Calculated properties

Within r2SCAN meta-GGA, a Zn atom (bonded to 4 O; 3.97 Å from the defect) at an O vacancy (charge +2; the missing O was bonded to 1 Ga and 3 Zn; nearest metals Zn at 2.2 Å, Ga at 2.2 Å, Zn at 2.2 Å, Zn at 2.6 Å and Ga at 3.2 Å) in amorphous oxide with a metal composition of In:Ga:Zn = 2:1:3 (remark: not checked against measurements; a learned potential made the glass; includes a lasting rearrangement of the glass; without the cell's charged background, about 0.2 eV higher per unit of positive charge; with the core hole its sign may differ) is found to have an initial-state ΔBE(Zn 1s) vs. the Zn mean in the defect-free film of -0.14 eV and a defect-induced initial-state shift in the Zn 1s binding energy of the same atom of -0.34 eV.

A Zn atom (bonded to 4 O; 3.12 Å from the defect) at an O vacancy holding two H (charge 0; as two H on metals; the missing O was bonded to 1 In and 2 Ga; nearest metals Ga at 2.1 Å, In at 2.1 Å, Ga at 2.4 Å, Ga at 3.2 Å and In at 3.7 Å) in amorphous oxide with a metal composition of In:Ga:Zn = 3:2:1 was studied in r2SCAN meta-GGA (remark: not checked against measurements; a learned potential made the glass; with the core hole its sign may differ), where its initial-state ΔBE(Zn 1s) vs. the Zn mean in the defect-free film equals -0.48 eV and its defect-induced initial-state shift in the Zn 1s binding energy of the same atom equals 0.24 eV.

A Zn atom (bonded to 4 O; 2.75 Å from the defect) at an O vacancy holding one H (charge -1; as H on metal; the missing O was bonded to 3 In and 1 Zn; nearest metals In at 1.6 Å, In at 2.0 Å, Zn at 2.3 Å, In at 2.7 Å and In at 3.6 Å) in amorphous In-Zn oxide (In:Zn = 1:3) was studied in r2SCAN meta-GGA (remark: not checked against measurements; a learned potential made the glass; it may ionize in a larger cell; metals trap two of the electrons, and in HSE06 such forms are almost never as stable as charge +1; without the cell's charged background, about 0.2 eV higher per unit of positive charge; with the core hole its sign may differ), where its initial-state ΔBE(Zn 1s) vs. the Zn mean in the defect-free film equals -0.17 eV and its defect-induced initial-state shift in the Zn 1s binding energy of the same atom equals 0.01 eV.

Within r2SCAN meta-GGA, a Zn atom (bonded to 4 O; 3.46 Å from the defect) at an O vacancy (charge 0; the missing O was bonded to 2 In and 2 Zn; nearest metals In at 1.5 Å, Zn at 2.0 Å, In at 2.5 Å, Zn at 2.5 Å and Zn at 3.3 Å) in amorphous InZnO_x (In/Zn = 1/5) (remark: not checked against measurements; a learned potential made the glass; includes a lasting rearrangement of the glass; with the core hole its sign may differ) is found to have an initial-state ΔBE(Zn 1s) vs. the Zn mean in the defect-free film of -0.31 eV and a defect-induced initial-state shift in the Zn 1s binding energy of the same atom of -0.06 eV.

A Zn atom (neighbours O at 1.86, 1.92, 1.98 and 1.99 Å; nearest metal Zn at 2.98 Å; 2.44 Å from the defect) at interstitial H (charge +1; as a hydroxyl; nearest metals Zn at 2.4 Å, Zn at 2.4 Å, Zn at 2.5 Å, Ga at 2.6 Å and Zn at 2.6 Å) in amorphous oxide with a metal composition of In:Ga:Zn = 1:3:6 was studied in r2SCAN meta-GGA (remark: not checked against measurements; a learned potential made the glass; without the cell's charged background, about 0.2 eV higher per unit of positive charge; with the core hole its sign may differ), where its initial-state ΔBE(Zn 1s) vs. the Zn mean in the defect-free film equals -0.22 eV and its defect-induced initial-state shift in the Zn 1s binding energy of the same atom equals -0.46 eV.

Within r2SCAN meta-GGA, a Zn atom (bonded to 4 O; 3.77 Å from the defect) at an O vacancy (charge 0; the missing O was bonded to 3 In; nearest metals In at 2.0 Å, In at 2.3 Å, In at 2.6 Å, Zn at 3.2 Å and Zn at 3.3 Å) in amorphous In-Zn oxide (In:Zn = 1:1) (remark: not checked against measurements; a learned potential made the glass; it may ionize in a larger cell; with the core hole its sign may differ) is found to have an initial-state ΔBE(Zn 1s) vs. the Zn mean in the defect-free film of 0.17 eV and a defect-induced initial-state shift in the Zn 1s binding energy of the same atom of 0.00 eV.

Within r2SCAN meta-GGA, a Zn atom (bonded to 4 O; 3.98 Å from the defect) at an O vacancy (charge +2; the missing O was bonded to 4 Zn; nearest metals Zn at 1.9 Å, Zn at 2.0 Å, Zn at 2.2 Å, Zn at 2.5 Å and Zn at 3.4 Å) in amorphous In-Ga-Zn oxide (In:Ga:Zn = 1:1:4) (remark: not checked against measurements; a learned potential made the glass; includes a lasting rearrangement of the glass; without the cell's charged background, about 0.2 eV higher per unit of positive charge; with the core hole its sign may differ) is found to have an initial-state ΔBE(Zn 1s) vs. the Zn mean in the defect-free film of 0.86 eV and a defect-induced initial-state shift in the Zn 1s binding energy of the same atom of 0.80 eV.